Compound, Symmetry, Method, Computed energy band gap [eV]
ordered Nb0.5Ta0.5Si0.5Ge0.5, No. 47, PBE, 0.0